## LaSrF5 (C2/c)
GGA-PBEsol results
volume per atom: 14.9 A^3/atom